Task: estimate the PET-OMAD-S (machine-learned potential) result for TiRb2Br2Cl4 (I4/mmm, No. 139).
Answer: transverse sound velocity v_t of the polycrystalline aggregate 1.462 km s⁻¹ and Debye temperature from elastic constants 158.5 K

Q: What does PBEsol give for SrScZn2Ga2 (P-3m1) (on the lattice of SrYZn2Ga2)?
A: The softest optical mode frequency at q = 0 (negative if unstable) is 77.40 cm-1.